Formula; System; Theory; Remark; Bader charge of the reacting O atom at the transition state [e]; Bader charge of the reacting Si atom at the transition state [e]; Bader charge of the reacting Mo atom at the transition state [e]; Bader charge of the reacting Cl atom at the transition state [e]
amorphous SiO2 with 4.1 OH per nm²; "reaction O-[C4H12NSi]* + MoCl5 → O-MoCl4* + [C4H12NSi]Cl at a full inhibitor layer of bis(dimethylamino)dimethylsilane (bound by SiMe2(NMe2)2 + H* → SiC4H12N* + C2H7N; 2.1 per nm²), less one molecule per cell,, 1.45 nm² cell"; r2SCAN+rVV10; "one patch of a glass that a learned potential made; the reference layer relaxed to a lower form; the slab has a lower form"; -1.51; 2.99; 2.13; -0.61